S-on-O substitution near the interface between an amorphous HfO2 overlayer and a WS2 monolayer (1.3 Å into the amorphous HfO2 from interface 1, at a site bonded to 3 Hf) was studied in HISS (remark: one site in one model; shallow levels aren't counted; includes a wider rearrangement of the stack), where its stable charge with the Fermi level at the VBM of monolayer WS2 equals 2 e and its stable charge with the Fermi level at the CBM of monolayer WS2 equals 0.00 e.